DFT results

Within DFT (LDA), HfVTiO6 (P3m1) (at 5 GPa) is found to have a density of states within about 0.2 eV of the Fermi energy of 0.300 states/eV per atom, an electron spin polarization in an energy window around EF of 99.99 % and a highest spin magnetic moment among all atomic sites of 0.986 Bohr magnetons.